Crystal, Functional, Remark, r(N···Si) of the scissile bond in the transition structure [Å], Magnitude of the TS imaginary frequency with the slab atoms held fixed [1/cm], net QTAIM charge on the adsorbate in the transition state [e], ZPVE correction to the forward barrier height [eV]
the reaction SiF3N(CH3)2* → N(CH3)2* + SiF3* on Ni-terminated δ-Ni2Si(100) (axes b < a < c), rev-vdW-DF2, DFT didn't follow the whole path, 2.39, 244, -0.30, -0.10
SiI₂N(CH₃)₂(ads) → N(CH₃)₂(ads) + SiI₂(ads) on Si-terminated t-MoSi₂(112), rev-vdW-DF2, -, 2.60, 53, -0.67, -0.04